DFT results

With r2SCAN, we obtain for a Zn atom (bonded to 4 O; 3.51 Å from the defect) at interstitial H (charge -1; as H on metal; nearest metals Zn at 1.6 Å, Zn at 2.6 Å, Ga at 2.7 Å, Zn at 3.1 Å and In at 3.1 Å) in low-density a-InGaZnO4 (ρ = 5.24 g/cm³) (remark: not checked against measurements; a learned potential made the glass; usually not the lowest form at this charge; without the cell's charged background, about 0.2 eV higher per unit of positive charge; with the core hole its sign may differ) a Zn 1s BE shift (initial state only) vs. mean Zn BE of the defect-free film of -0.27 eV and a Zn 1s BE shift (initial state only, same atom, defective minus pristine) of -0.19 eV.